First-principles data

- monoclinic HfO2 in P21/c, vanadium (V, which isn't a vacancy) on Hf's site, charge -1, spin 1, about C1 symmetry, nucleus: O with 3 Hf at 2.12 to 2.21 Å and 1 V at 2.18 Å, 2.18 Å from the atom with the most spin: hybrid DFT (HSE06) isotropic ¹⁷O hyperfine coupling a 2.15 MHz, axial ¹⁷O hyperfine coupling b (A∥ = a + 2b) 0.96 MHz, quadrupole coupling eQVzz/h of ¹⁷O -0.99 MHz, field-gradient asymmetry η 0.50, net spin on the atom (in its Voronoi cell) 0.014 electrons, net s spin on the atom (in its PAW sphere) -0.001 electrons